{"compound": "BaLa₂MnN₄", "space_group": "No. 63", "method": "r²SCAN", "Vzz at the Ba nucleus [×10²¹ V/m²]": 12.4, "barium electric field gradient (EFG) asymmetry parameter": 0.17, "Ba quadrupolar coupling constant CQ (absolute value) [MHz]": 70.9, "highest ν_NQR(Ba) [MHz]": 35.6, "Vzz at the La nucleus [×10²¹ V/m²]": 4.73, "lanthanum electric field gradient (EFG) asymmetry parameter": 0.26}
{"compound": "C₁₂H₁₈BrN₄O₃Re", "space_group": "No. 2", "method": "r2SCAN+rVV10", "electron effective mass mn* (density of states) [m_e]": 8.3, "300 K effective density of conduction-band states NC [cm^-3]": 6e+20, "energy offset of the second conduction band from the first [eV]": 0.00, "hole DOS effective mass [m_e]": 18, "effective density of states in the valence band at 300 K [cm^-3]": 1.9e+21, "ΔE(VB1–VB2) [eV]": 0.01}
{"compound": "Ca₅AgGa₂", "space_group": "No. 140", "method": "r²SCAN", "Ag 4d PDOS per atom integrated over occupied states": 9.9, "centroid of the occupied Ag 4d PDOS (EF = 0) [eV]": -4.82, "Ga 4s PDOS per atom integrated over occupied states": 1.6, "centroid of the occupied Ga 4s PDOS (EF = 0) [eV]": -5.82, "Ga 4p PDOS per atom integrated over occupied states": 3.3, "centroid of the occupied Ga 4p PDOS (EF = 0) [eV]": -1.28}
{"compound": "RaPtPoO6", "space_group": "P312", "method": "r²SCAN", "me* (∥ ab) [m_e]": 1.6, "electron effective mass along c [m_e]": 0.82}